DFT results

formula	method	remark	result
ZrGa$_2$ deposited on Ge(111)	r2SCAN	-	interface energy 0.55 J/m²
GaAs(110)/Al$_5$C$_3$N(0001)	r2SCAN+rVV10	-	work of separation 0.42 J/m²; shortest distance across 2.21 Å; interface dipole 0.60 eV
HfSiO$_4$(100) covered by Ir$_2$P(111)	r2SCAN+rVV10 with HSE06 band edges	this method failed a lab check: a barrier's change between two metals on one substrate	electron barrier 3.28 eV; hole barrier 4.01 eV
a-GeO$_2$/Ge(100), slab 1 of 3	r2SCAN+rVV10	an idealized interface; not checked against measurements	inverse interface capacitance with relaxed ions 2.0 m²/F; added equivalent oxide thickness with relaxed ions 0.7 Å
Mg(OH)$_2$(0001)/hexagonal Co(0001)	r2SCAN+rVV10	this method missed its lab check	electronic permittivity of the film along the normal 2.56
Bi$_3$Se$_4$(0001)/WSe$_2$(0001)	r2SCAN+rVV10	this method failed a lab check: work of separation	work of separation 0.26 J/m²
P63/mmc Zr(10-11) on Ia-3d Y3Al5O12(110)	r2SCAN+rVV10 with HSE06 band edges	this method failed a lab check: a barrier's change between two metals on one substrate	electron barrier 1.31 eV; hole barrier 4.94 eV
La$_5$Si$_3$ deposited on Si(100), with In segregated at the interface	r2SCAN with HSE06 band edges	this method failed its lab check	electron barrier 0.41 eV; hole barrier 0.71 eV
film of AlInP$_2$(112) [zincblende (110)] on AlGaN$_2$(100) [wurtzite (11-20)]	r2SCAN+rVV10 with HSE06 band edges	-	valence offset (film less substrate) 1.78 eV; conduction offset (film less substrate) -0.42 eV
Os on InP(001)	r2SCAN with HSE06 band edges	this method failed a lab check: a barrier's change between two contacts on one III–V crystal; this method failed a lab check: a barrier's change between two nitrides or other such compounds on Si or Ge	electron barrier 0.44 eV; hole barrier 0.90 eV
Al(001)/WC-terminated ζ-Fe2N-structured W$_2$C(110) stack	r2SCAN+rVV10	this method failed its lab check	work of separation 3.38 J/m²; work of adhesion (at most twice the metal's surface energy) 2.39 J/m²; contact angle 0 degrees
NiSi(001)/monoclinic MoO$_2$(10-1)	r2SCAN+rVV10	-	work of separation 2.37 J/m²; shortest distance across 1.66 Å; contact potential -0.21 eV